Computed values

* Ca2PbO4 (Pbam): DFT (r2SCAN) electron effective mass along c 0.36 m₀, effective mass of electrons along the crystallographic a axis 0.44 m₀, effective mass of electrons along the crystallographic b axis 0.46 m₀